DFT results

Compound	Space group	Case	Method	Remark	Result
rock-salt cobalt(II) oxide	Fm-3m	-0.8% biaxial strain parallel to (110)	PET-OMat-S (machine-learned potential)	not the ground state	strain-induced change in total energy 0.977 meV atom⁻¹; direction-averaged in-plane stress σ_ip (positive for tension) -2.057 GPa
MoRu12	Im-3	-	PBEsol	-	volume per atom 14.0 Å3/atom
Fe3Co4Sn2	P-3m1	on the lattice of Fe3Co4Ge2	r²SCAN	-	net spin moment 1.50 μ_B/atom
Mg3Mn3Se2Te4	P3m1	-	TASK	-	reciprocal of the direction-averaged inverse hole effective mass 0.409 m₀; maximum spin magnetic moment on a single atom 4.495 μB
orthorhombic Co3Ni7	Amm2	-	PBEsol	-	D(E) averaged from about 0.2 eV below to about 0.2 eV above E_F 1.280 states/eV per atom; spin polarization P close to the Fermi level -75.60 %; maximum spin magnetic moment on a single atom 1.687 μB
rock-salt cadmium telluride	Fm-3m	-0.75% biaxial strain parallel to (111)	HSE06	-	D(E) averaged from about 0.2 eV below to about 0.2 eV above E_F 0.321 states/eV per atom; average Fermi velocity 5.266 10⁵ m/s; strain-induced change in total energy 0.326 meV atom⁻¹; direction-averaged in-plane stress σ_ip (positive for tension) -0.572 GPa
tetragonal tungsten digermanide	I4/mmm	-	r²SCAN	-	volume per atom 15.1 Å3/atom
rhombohedral Sc3Fe2Co6Ni	R-3m	-	PBEsol	-	formation enthalpy -0.26 eV atom⁻¹
Zr2TiCo3Cu6	Fmmm	-	optB88-vdW	-	D(E) averaged from about 0.4 eV below to about 0.4 eV above E_F 0.394 states/eV per atom
tetragonal BeMnO2	I-42d	-	r²SCAN	not the ground state	volume per atom 9.6 Å3/atom
monoclinic C16H28CuN2O2	C2/c	-	r²SCAN+D4	doubtful	reciprocal of the direction-averaged inverse hole effective mass 5.975 m₀
tetragonal Pb2ZnTcO6	I4/m	-	r²SCAN	doubtful: a missing or small moment may come from starting with too little spin, or none	formation enthalpy -1.45 eV atom⁻¹
hexagonal InAl3S4	P63mc	+1% biaxial strain parallel to (0001)	rev-vdW-DF2	-	volume per atom 23.2 Å3/atom
rhombohedral CoAl6	R-3m	-	PBEsol+DMFT	-	largest lasting magnetic moment of any d shell in the paramagnetic regime 0.339 μB; highest instantaneous on-site magnetic moment of the d electrons 1.400 μB; quasi-particle mass in units of the bare band mass 1.394
monoclinic SnHg2Cd3Se6	C2	-	v2-sregTM	-	D(E) averaged from about 0.4 eV below to about 0.4 eV above E_F 0.146 states/eV per atom
tetragonal Pb2AlTaO6	P4/mmm	-	G0W0+BSE	-	median optical excitation energy 6.701 eV